Simulation summary

Formula, Space group, System, Functional, Remark, Result
PbSiCTe, R3m, "sheet, 2 layers", rVV10, doubtful, conduction band minimum below the vacuum level 4.04 eV
In4AlGa3O12, R3, -, MACE-MPA-0 (machine-learned potential), -, Voigt–Reuss–Hill shear modulus 76.29 GPa; Hill-averaged Young's modulus 198.4 GPa; largest normal-mode wavenumber at the simulation cell's Brillouin-zone center 622.1 cm⁻¹; Poisson's ratio (Hill) 0.300; longitudinal wave speed cL in a polycrystal 6.377 km/s; S-wave velocity of the polycrystalline material 3.408 km/s
ordered In0.2Ga0.8As, "Imm2, no. 44", "(100) facet, 4.1 Å film", WC, -, conduction band minimum below the vacuum level 3.76 eV
NbAg6K3P2S12, "I222, no. 23", -, GGA-PBEsol, doubtful: it includes the strain energy of another functional's geometry, formation energy per atom -0.55 eV per atom
NiAs-type CrSb, P63/mmc, "(11-20) surface, 4.0 Å film", GGA-PBE, -, electron work function 5.10 eV
Zr2TiHfO8, "I-42m, no. 121", "neutral hafnium on the zirconium site, 48-atom cell, from the pure elements", r2SCAN+rVV10, -, E_f -0.11 eV
NbSSe, -, "phosphorus at the selenium position in a sheet, 1 in 12", GGA-PBEsol, -, unit cell dimension a 3.354 angstrom; vertical distance between the top and bottom atoms 3.340 angstrom; average distance from the impurity site to the 3 nearest atoms 2.462 angstrom; per-atom area change ΔA/A0 -0.210 %
TiGeSi2C2Sn2, "P3m1, no. 156", -, SevenNet-l3i5 (machine-learned potential), -, volume 19.1 Å^3/atom
AlNi, -, "(110) thin film, about 8 Å thick, with Pt for the outermost Al", PW91, -, calculated E_gap 0.00 eV
CoNiSi4, R-3m, -, vdW-DF-C09, -, density of states N(E) averaged over approximately EF ± 0.2 eV 0.181 states/eV per atom
BiSbTe3, R3m, "sheet, 3 layers", PBE0@PBE, doubtful, conduction band minimum below the vacuum level 4.02 eV
Ti4PbSrBa2O12, "Cm, no. 8", -, PBEsol+U, doubtful, hole effective mass (harmonic mean over directions) 1.219 m0; ΔH_mix relative to BaSrTi2O6 (Cm) and BaPbTi2O6 (Cm) -0.070 meV/atom